Formula, Space group, Case, Method, Remark, Volume [Å^3/atom]
Cu3InO2, R-3m, at 10 gigapascals, MACE-MPA-0 (machine-learned potential), doubtful: it relaxed to a cell whose proportions differ from the given one's by over 8%, 13.9